DFT results

1. FeV2O6 (C2/m): r²SCAN+U (remark: without LO-TO splitting) highest zone-center phonon frequency 926 cm-1
2. Cs2HgI4 (P21/m): r²SCAN+rVV10 (remark: without LO-TO splitting) highest zone-center phonon frequency 135 cm-1